{"formula": "shorted ferroelectric capacitor with P4mm PbZr0.5Ti0.5O3(001) meeting the terminal Ni plane of NiAl(001) at both interfaces", "case": "17 cation planes thick, ending in (Zr,Ti)O2, ordered alloy, CsCl-type NiAl strained to fit the film, abrupt single-domain model", "xc": "r2SCAN+rVV10", "remark": "not checked against measurements", "relative change in out-of-plane lattice spacing from bulk to film center at the same in-plane lattice [%]": -1.1, "bulk value of the average out-of-plane cation–anion polar shift [Å]": 0.42}